First-principles data

1. Tl3IBr2 (space group Immm, orthorhombic): LDA formation energy per atom -0.9 eV/atom
2. Rb2TaCl3F (space group Immm, orthorhombic): HSE calculated band gap Eg 0.0 eV
3. W2Ru5Ag (space group Amm2): r²SCAN V/N 14 Å³ per atom
4. RuAlO4 (space group P2_1/c, monoclinic): r²SCAN (remark: doubtful) lowest q = 0 optical phonon frequency ν_opt (minus sign if imaginary) 136.6 cm⁻¹
5. Cd2Sn2AsP3 (space group C2, monoclinic): evGW@r2SCAN calculated band gap Eg 0.8 eV
6. Hg4Se2STe (space group Amm2, orthorhombic): LDA Hg4S3Te–Hg4Se3Te mixing energy (Amm2 endmembers as reference) 4.591 meV per atom
7. MgZn5S6 (space group P3m1): r²SCAN static dielectric constant ε0 8
8. SrNbIr2Al (space group I-4m2): PET-MAD-S 1.6 (machine-learned potential) lowest q = 0 optical phonon frequency ν_opt (minus sign if imaginary) 122.4 cm⁻¹